First-principles data

The etch step (*Ge)GeF3 + HF(g) + H2O(g) → *GeH + GeF4(g) + H2O(g) (HF breaking the last Ge-Ge back bond, with H2O as the proton's relay; once the site has reacted with 2 HF) on Ge(111), with one H on each top Ge atom (1.25 nm² cell) was studied in RPBE//r²SCAN+rVV10 (remark: not checked against measurements), where its co-adsorption energy of the two reactant molecules (negative if bound) equals -0.33 eV and its reaction energy ΔE at the most favourable site found (isolated reactants to isolated products) equals -0.22 eV. Within LAK on r²SCAN geometries, an O atom (bonded to 1 In, 1 Ga and 1 Zn; 3.06 Å from the defect) at an O vacancy (charge 0; the missing O was bonded to 1 In, 1 Ga and 1 Zn; nearest metals Ga at 1.5 Å, In at 1.8 Å, Zn at 2.5 Å, Ga at 3.3 Å and Ga at 3.5 Å) in a-InGaZnO (In:Ga:Zn = 1:4:1) (remark: such values missed their lab check; a learned potential made the glass) is found to have a C_Q(¹⁷O) of 4.97 MHz. The (Sn_{Si} + Te_{Si}) complex in silicon (Si) (charge +1, spin 1/2, about C3v symmetry, nucleus: Si with 4 Si at 2.35 to 2.36 Å, 5.76 Å from the atom with the most spin, mean of 6 alike) was studied in DD-PBE0 on HSE06 geometries (remark: probably depends on the cell's size; the isotropic part lacks core polarization), where its ²⁹Si Fermi contact term equals -19.0 MHz and its anisotropic part b of the silicon-29 hyperfine interaction (where A∥ = a + 2b) equals -0.34 MHz. Within r²SCAN on r²SCAN+rVV10 geometries, the reaction Zr-O + H2 → Zr-H + H-O of one molecule with one Zr-O bond in amorphous Zr2Al2O7 (at one 2.23 Å bond picked for a low transition state, with the attacked Zr bonded to 7 O, and the leaving O to 3 Zr at angles of 87° and 146° to the bond) (remark: the same calculation in r2SCAN+rVV10 missed its lab check on reaction energies; a learned potential made the glass; other bonds change too; the search is unsure in glasses with a metal) is found to have an energy change on reaction, starting from the free gas and the gas-free glass (negative when favoured) of 0.80 eV. CH3CH2OH* → CH2CH2OH* + H* on Mo(110) already carrying 10.7 × 10¹⁴ O adatoms/cm² (in-plane cell area 1.12 nm²) was studied in harmonic transition-state theory on rev-vdW-DF2 (remark: this method missed its lab check on clean surfaces' barriers; the layer rearranges into a lower form than its reference; the layer has a lower arrangement that the search missed; the layer rearranges into a higher form than its reference, and a lower one may exist), where its log10 of the site-normalized backward rate constant in s⁻¹ at unit coverages, 300 °C equals 5.0. Within HSE06 on r²SCAN geometries, an O atom (bonded to 4 In; 3.68 Å from the defect) at an O vacancy holding one H (charge +1; as H on metal; the missing O was bonded to 2 In and 2 Zn; nearest metals Zn at 1.9 Å, In at 2.1 Å, Zn at 2.6 Å, In at 3.0 Å and In at 3.6 Å) in amorphous In-Zn oxide (In:Zn = 1:1) (remark: such values missed their lab check; a learned potential made the glass) is found to have a C_Q(¹⁷O) of -2.68 MHz. an N vacancy plus H close to the interface between Si3N4 and a polar face of Al0.25Ga0.75N (1.4 Å from interface 1 on the Al0.25Ga0.75N side, metal-face Al0.25Ga0.75N(0001) in contact with Si3N4) was studied in HISS (remark: one site in one model; not checked against measurements), where its binding energy of H relative to a free H atom (positive if bound), charge state 0 before and after binding equals 2.45 eV, its binding energy of H relative to a free H atom (positive if bound), charge state -1 before and after binding equals 1.76 eV and its H binding energy Eb (free-atom reference, positive if bound, EF at the Al0.25Ga0.75N CBM) equals 1.87 eV. Pca2₁ Hf0.5Zr0.5O2 with Y on 6.25% and Ta on 6.25% of the cation sites (film orientation (001), biaxial strain 0%, one Hf14Zr14Y2Ta2O64 SQS, switching path: uniform, polar ↔ spacer layer swap) was studied in DFT-PBEsol (remark: the same calculation in r2SCAN+rVV10 missed its lab check; real films switch at far lower fields), where its intrinsic coercive field for forward switching, from the steepest slope of the energy path equals 12.1 MV/cm and its homogeneous-switching coercive field from the path's steepest slope, backward equals 11.5 MV/cm. Within RPBE on r²SCAN geometries, Re impurity in titanium monosilicide (TiSi) (No. 62) (Δμi ≤ 0 and vacancy E_f ≥ 0 as the only bounds on the rich limits, no limits from other compounds) (remark: the same calculation in r2SCAN missed its lab check) is found to have an equilibrium activation energy for diffusion by the Ti vacancy mechanism, relative to its most stable site (Ti-rich limit) of 6.87 eV and an equilibrium activation energy Q for diffusion via Ti vacancies in the Si-rich limit, measured from its lowest-energy site of 4.46 eV. Within rev-vdW-DF2, Ir(EtCp)(cod) adsorbed on Ir(111) precovered with 5.6 CO per nm² (1.61 nm² cell, cod: 1,5-cyclooctadiene) is found to have a minimum adsorbate–surface C–Ir distance of 2.22 Å, a max. C-C bond length (adsorbate) of 1.54 Å and a maximum Ir-C bond length within the adsorbate of 2.37 Å. A C atom (bonded to 2 C and F) of intact adsorbed hexafluorobutadiene on bare monoclinic ZrO2(-111) (coverage 0.75 per nm²) was studied in PBEsol ΔSCF on r²SCAN+rVV10 geometries (remark: not checked against measurements; at best metastable, as a reacted form is lower), where its shift in C 1s binding energy relative to the C with 2 C and F neighbours in gaseous C4F6 equals -1.93 eV. Within DFT-PBEsol, the band of the bend of OH bonded to Si (mixed with the motion of the slab's own bonds; the lower in wavenumber of 2 such; one mode per cell) at the reacting site after the step Ru(chd)(CO)3 → Ru(chd)(CO)2* + CO (chd = 1,3-cyclohexadiene) on (101) surface of α-cristobalite SiO2 with 4.9 Q³ silanols/nm² (in-plane cell area of 1.6 nm²) (remark: not checked against measurements; the product may have lower forms) is found to have an infrared intensity per cell for polarization perpendicular to the surface of 66 km/mol. A Se_{O} center in LiNbO3-type lithium tantalate was studied in DFT-HSE06, where its dNN(Se–O) at q = +4 equals 1.79 Å, its displacement of Se from the lattice site in charge state +4 equals 1.62 Å, its dNN(Se–O) at q = +2 equals 1.84 Å, its displacement of Se from the lattice site in charge state +2 equals 0.77 Å, its dNN(Se–Li) at q = 0 equals 2.24 Å and its displacement of Se from the lattice site in charge state 0 equals 0.49 Å. The (Ca_{Al} + V_{Al}) complex in aluminum nitride (AlN) (total magnetization (μB): 2 for q = -2, 1 for q = -3, metastable minimum for q = -2) was studied in DD-r²SCAN (remark: the pair isn't bound at some charges; such values missed their lab check), where its vertical emission energy for radiative capture of an electron by the defect in charge state -2 equals 2.61 eV, its E_abs for electron photoemission to the conduction band from q = -3 (vertical) equals 4.23 eV, its vertical luminescence energy for valence-band hole capture, initial defect charge -3 equals 2.42 eV and its vertical excitation energy from the VBM to the defect level, initial charge state -2 equals 4.04 eV. Within DFT-r2SCAN, an extra Ni atom in amorphous silicon oxycarbide with 9% C and no H (charge +1, mean over cells) (remark: the glass is a bond-switching model) is found to have a Bader charge of nickel (Ni) at the saddle point of the diffusion hop of 0.76 e, a transition-state total magnetic moment for migration of 1 μ_B, a shortest interatomic distance to Ni at the migration transition state of 1.93 Å and a transition-state strain energy of the glass matrix for migration of 1.10 eV. adsorbed TaI5 on the silicon-terminated (10-12) surface of TaSi2 already bearing 6.5 CH3 per square nanometer (in-plane cell area 1.53 nm²) was studied in RPBE//rev-vdW-DF2 (remark: the same calculation in rev-vdW-DF2 missed its lab check on clean surfaces; the surface itself rearranges; an adsorbed state may be short-lived; the clean surface was searched harder than the layer; it binds differently on the clean surface), where its adsorption energy difference from the bare surface (positive if weaker) equals 1.08 eV.